Simulation summary

Task: estimate the rev-vdW-DF2//r2SCAN+rVV10 result for an inhibitor layer of trichloro(propyl)silane (bound by Si(nPr)Cl3 → SiC3H7* + 3 Cl*) on clean tungsten (110) surface (1.48 nm² of surface per supercell) (remark: r2SCAN+rVV10 missed its lab check on layers' densities and losses).
Answer: saturation coverage (until sites run out or further molecules gain over 0.9 eV less than the first) 1.3 molecules per nm²

Q: What does rev-vdW-DF2//r2SCAN+rVV10 give for an inhibitor layer of butanethiol (bound by BuSH → C4H9S* + ½ H2) on Mo(110) with a (2×1) overlayer of 0.5 ML O in threefold hollow sites (1.82 nm² of surface per supercell) (remark: r2SCAN+rVV10 missed its lab check on layers' densities and losses)?
A: The saturation coverage (until sites run out or further molecules gain over 1.3 eV less than the first) is 5.0 molecules per nm².

Q: What does ωB97M-V//r2SCAN+rVV10 give for an inhibitor layer of aniline (bound by aniline → C6H6N* + H*, opening a bond of the surface) on methylated amorphous SiO2 (a model of SiOCH), with 2.8 Si-CH3 and 1.4 OH per nm² (1.45 nm² cell) (remark: r2SCAN+rVV10 missed its lab check on layers' densities and losses; one patch of a glass that a learned potential made; sensitive to the site; the slab may have a lower form; this layer may not form)?
A: The saturation coverage (until sites run out or further molecules gain over 0.8 eV less than the first) is 4.1 molecules per nm².

Task: estimate the HSE06-D3(BJ)//r2SCAN+rVV10 result for an inhibitor layer of butanoic acid (bound by nPrCOOH + OH* → C4H7O2* + H2O) on amorphous Al2O3 film surface with an areal OH density of 7.2/nm² (1.11 nm² of surface per supercell) (remark: r2SCAN+rVV10 missed its lab check on layers' densities and losses; one patch of a glass that a learned potential made; the slab has a lower form).
Answer: saturation coverage (until sites run out or further molecules gain over 1.0 eV less than the first) 4.5 molecules per nm²

Q: What does RPBE//r2SCAN+rVV10 give for an inhibitor layer of 3-hexyne (bound by hexyne → C6H9* + ½ H2) on clean copper (111) surface (1.48 nm² of surface per supercell) (remark: r2SCAN+rVV10 missed its lab check on layers' densities and losses)?
A: The saturation coverage (until sites run out or further molecules gain over 0.7 eV less than the first) is 2.0 molecules per nm².

Q: What does rev-vdW-DF2//r2SCAN+rVV10 give for an inhibitor layer of hexanethiol (bound by HexSH → C6H13S* + ½ H2) on clean ruthenium (0001) surface (1.57 nm² of surface per supercell) (remark: r2SCAN+rVV10 missed its lab check on layers' densities and losses)?
A: The saturation coverage (until sites run out or further molecules gain over 2.0 eV less than the first) is 5.7 molecules per nm².

Task: estimate the r2SCAN+rVV10 result for an inhibitor layer of butanoic acid (bound by nPrCOOH + NH2* → C4H7O2* + NH3) on amorphous Si3N4 with 4.3 NH2 and 4.3 NH per nm² (1.16 nm² cell) (remark: this method missed its lab check on layers' densities and losses; one patch of a glass that a learned potential made; the slab has a lower form).
Answer: saturation coverage (until sites run out or further molecules gain over 0.6 eV less than the first) 4.3 molecules per nm²

Task: estimate the HSE06-D3(BJ)//r2SCAN+rVV10 result for an inhibitor layer of butanethiol (bound by BuSH + OH* → C4H9S* + H2O) on model native oxide of Cu: Cu2O(100), bridging OH coverage 5.6 per nm² (1.43 nm² of surface per supercell) (remark: r2SCAN+rVV10 missed its lab check on layers' densities and losses).
Answer: saturation coverage (until sites run out or further molecules gain over 0.5 eV less than the first) 5.6 molecules per nm²